We ran r2SCAN+rVV10 on LaYO2Te [I4mm] (-2.4% biaxial strain in the (001) plane, other dimensions held) and found that its hole conductivity effective mass (directional harmonic mean) is 0.455 m_0, its E(ε) − E(0) is 17.24 meV atom⁻¹ and its mean biaxial stress (tension positive) is -5.912 GPa.
When NaCdI3 [R-3] (-1% biaxial strain in the (0001) plane) is calculated with HSE06 (remark: doubtful), the hole conductivity effective mass (directional harmonic mean) is 0.933 m_0.
When Na2TlSbO4 [I-42m] is calculated with PBEsol+D3(BJ), the hole conductivity effective mass (directional harmonic mean) is 1.470 m_0.
When LaTiNO2 [Pmma] is calculated with r2SCAN, the hole conductivity effective mass (directional harmonic mean) is 0.498 m_0.
When C3H9In [P42/n] (at 3 GPa) is calculated with HSE06+D3(BJ) (remark: doubtful), the hole conductivity effective mass (directional harmonic mean) is 1.333 m_0.
When ScNaV2O7 [C2] is calculated with r2SCAN (remark: doubtful), the hole conductivity effective mass (directional harmonic mean) is 3.589 m_0.
We ran LDA on NaCu2VS4 [P-42m] (+2.4% uniaxial strain along [110], other dimensions held) (remark: doubtful) and found that its hole conductivity effective mass (directional harmonic mean) is 0.821 m_0.
We ran AM05 on ScGaB2O6 [R-3] and found that its hole conductivity effective mass (directional harmonic mean) is 2.019 m_0.
When Ag3NbSeTe3 [R3m] is calculated with PBEsol, the hole conductivity effective mass (directional harmonic mean) is 0.404 m_0, the Hill shear modulus is 12.40 GPa, the VRH-averaged elastic modulus E is 31.87 GPa, the elastic stiffness coefficient c11 is 39.25 GPa and the elastic stiffness coefficient c12 is 14.97 GPa.
When C4H8N10O8 [P-1] (-1.6% biaxial strain in the (010) plane) is calculated with rVV10 (remark: doubtful), the hole conductivity effective mass (directional harmonic mean) is 4.262 m_0.
When LiNbRuSi [F-43m] is calculated with GAM (remark: doubtful: the gap is so narrow that the bands may be inverted), the hole conductivity effective mass (directional harmonic mean) is 0.617 m_0.
When Ca2AsI [P3m1] (+1.12% shear strain between [0001] and [1-100]) is calculated with LDA (remark: doubtful), the hole conductivity effective mass (directional harmonic mean) is 0.973 m_0.
When C10H12N4O5S [P1] is calculated with r2SCAN+D3(BJ) (remark: doubtful), the hole conductivity effective mass (directional harmonic mean) is 5.329 m_0.
We ran r2SCAN on K2CaPbI6 [Fm-3m] (on the lattice of K2CaPbBr6) and found that its hole conductivity effective mass (directional harmonic mean) is 0.842 m_0 and its median energy of optical transitions is 6.421 eV.
We ran GAM on C6Br4O6Ru2 [C2/m] (+3.6% shear strain between [100] and [010]) (remark: doubtful) and found that its hole conductivity effective mass (directional harmonic mean) is 5.893 m_0.
We ran HSE06 on CdZnGeSe4 [I-4] (-1.5% biaxial strain in the (001) plane) (remark: doubtful) and found that its hole conductivity effective mass (directional harmonic mean) is 0.370 m_0.
We ran rVV10 on COSe [R3m] (+3% biaxial strain in the (10-10) plane) (remark: doubtful) and found that its hole conductivity effective mass (directional harmonic mean) is 2.118 m_0.
We ran PBEsol on Cs2NaCoC6N6 [Fm-3m] (remark: doubtful) and found that its hole conductivity effective mass (directional harmonic mean) is 4.386 m_0.
We ran r2SCAN+D3(BJ) on RuO4 [C2/c] (-3% biaxial strain in the (100) plane, other dimensions held) (remark: doubtful) and found that its hole conductivity effective mass (directional harmonic mean) is 2.091 m_0.
When Cs2AgBiBr6 [Fm-3m] (-1.2% biaxial strain in the (001) plane) is calculated with LDA, the hole conductivity effective mass (directional harmonic mean) is 0.295 m_0, the E(ε) − E(0) is 2.330 meV atom⁻¹ and the mean biaxial stress (tension positive) is -0.959 GPa.
When KBaBi [F-43m] is calculated with SOGGA (remark: doubtful), the hole conductivity effective mass (directional harmonic mean) is 0.969 m_0.
We ran r2SCAN on Sc4In3N7 [I4/mmm] (at 3 GPa) and found that its hole conductivity effective mass (directional harmonic mean) is 0.501 m_0 and its median energy of optical transitions is 5.615 eV.
We ran PBEsol+D3(BJ) on α-Mg2C3 and found that its hole conductivity effective mass (directional harmonic mean) is 1.232 m_0.
We ran PBEsol on ordered Ba0.5Sr0.5Sn2O3 [Amm2] and found that its hole conductivity effective mass (directional harmonic mean) is 0.247 m_0.
We ran rVV10 on C4Cl6 [C2/m] (at 3 GPa) and found that its hole conductivity effective mass (directional harmonic mean) is 1.317 m_0.
When post-aragonite SrCO3 is calculated with r2SCAN+rVV10, the hole conductivity effective mass (directional harmonic mean) is 1.704 m_0.
We ran r2SCAN on Pb3SnTi2O9 [Pm] (remark: doubtful) and found that its hole conductivity effective mass (directional harmonic mean) is 0.618 m_0.
We ran PBEsol on Na2UF8 [I4/mmm] (+1.2% biaxial strain in the (001) plane) and found that its hole conductivity effective mass (directional harmonic mean) is 4.355 m_0, its E(ε) − E(0) is 0.414 meV atom⁻¹ and its mean biaxial stress (tension positive) is 0.382 GPa.
When C10H14O4Pt [P-1] (+1% biaxial strain in the (001) plane, other dimensions held) is calculated with HSE06 (remark: doubtful), the hole conductivity effective mass (directional harmonic mean) is 2.085 m_0.
We ran PBEsol on Bi2MoO6 [Aea2] and found that its hole conductivity effective mass (directional harmonic mean) is 2.449 m_0.
We ran rVV10 on C12H12O4 [C2/m] (at 4.5 GPa) (remark: doubtful) and found that its hole conductivity effective mass (directional harmonic mean) is 1.350 m_0.
We ran mBJ on Ga2AlN2P [Imm2] and found that its hole conductivity effective mass (directional harmonic mean) is 0.523 m_0 and its median energy of optical transitions is 6.953 eV.